Computed values

With r2SCAN, we obtain for La₂Cu₄AlGe₃ [P4̄m2] (remark: metallic, and in good metals electrons carry most of the heat) a bulk over shear modulus of 1.74, a longitudinal sound speed of 4.99 km/s, a transverse sound speed of 2.85 km/s, a mean sound speed of 3.16 km/s, a Debye temperature of 359 K and a minimum lattice thermal conductivity of 0.86 W/(m K).
With r2SCAN+rVV10, we obtain for Hg₂TeI [Ima2] a formation energy of -0.2 eV per atom.
Calculations on CuSbS₂ [C2/c] with r2SCAN shifted to the HSE06 gap yield a refractive index at 589 nm (at 21° from a) of 3.63, a refractive index at 589 nm (along b) of 3.68 and a refractive index at 589 nm (at 33° from c) of 4.91.
Calculations on SrNbO3 [I4/mcm] with r2SCAN yield a wavelength (dip in reflectance) of 500 nm and a reflectance (dip in reflectance) of 0.0 %.